Calculated properties

Compound  Space group  Theory  Result
FeInIrO6  P-31c, No. 163  r²SCAN+U shifted to the HSE06 gap  refractive index perpendicular to the c axis at 589 nm 2.96; RI at 589 nm (along c) 3.28
Na2InNpCl8  P-1, No. 2  r²SCAN+rVV10 shifted to the HSE06 gap  refractive index for 589 nm light polarised at an angle of 32° to the a-axis 1.73; refractive index for 589 nm light polarised at an angle of 40° to the b-axis 1.79; n at 589 nm along the indicatrix axis 21° from the crystallographic c axis 1.84